DFT results

| crystal | system | method | remark | Arrhenius activation energy of molecular desorption (250 °C) [eV] | log10 of the rate constant of molecular desorption in s⁻¹ (150 °C) | log10 of the rate constant of molecular desorption in s⁻¹ (250 °C) | log10 of the rate constant of molecular desorption in s⁻¹ (350 °C) |
|---|---|---|---|---|---|---|---|
| amorphous SiO2 with 4.1 OH per nm² | tris(cyclopentadienyl)lanthanum adsorbed on a full inhibitor layer of (dimethylamino)trimethylsilane (bound by SiMe3(NMe2) + H* → SiC3H9* + C2H7N; 2.8 per nm²), 1.45 nm² cell | transition-state theory on rev-vdW-DF2//r²SCAN+rVV10 | not checked against measurements; one patch of a glass that a learned potential made; the slab has a lower form; with estimated vibrations | 0.63 | 10.0 | 11.5 | 12.4 |